Calculated properties

AgCuCl2 [I-42d] was studied in GGA-PBE, where its mass per unit volume equals 4.29 g cm⁻³, its E_hull (compound itself excluded from the hull) equals 24 meV atom⁻¹ and its cohesive energy of the solid equals 2.67 eV/atom.
Within r²SCAN, antiperovskite Sm3SnC is found to have a mass per unit volume of 7.65 g cm⁻³, an E_hull (compound itself excluded from the hull) of -72 meV atom⁻¹ and a density of states at the Fermi energy of 0.39 per eV per atom.
CaY2C [P-3m1] (no spin) was studied in r²SCAN, where its mass per unit volume equals 3.50 g cm⁻³, its cohesive energy of the solid equals 4.76 eV/atom and its density of states at the Fermi energy equals 1.034 per eV per atom.
Within r²SCAN+rVV10, IrTe2I [P21/c] is found to have a mass per unit volume of 8.44 g cm⁻³ and a cohesive energy of the solid of 3.84 eV/atom.